{"formula": "TaNbW4", "sg": "P-3m1, trigonal", "xc": "DFT-r2SCAN", "lattice constant a [Å]": 4.527, "lattice constant c [Å]": 5.564, "density [g/cm³]": 16.97, "mean distance to the nearest neighbour [Å]": 2.768, "shortest distance between two atoms [Å]": 2.762}
{"formula": "Sc4AgCu2Zn", "sg": "R-3m, rhombohedral", "xc": "DFT-r2SCAN", "lattice constant a [Å]": 4.675, "lattice constant c [Å]": 22.97}
{"formula": "Zr2Ir3Ni3", "sg": "Pmmm, orthorhombic", "xc": "DFT-r2SCAN", "lattice constant a [Å]": 3.869, "lattice constant b [Å]": 3.889, "lattice constant c [Å]": 7.601}
{"formula": "Sb3Se2", "sg": "R-3m, rhombohedral", "xc": "r²SCAN+D3(BJ)", "lattice constant a [Å]": 4.072, "lattice constant c [Å]": 28.92}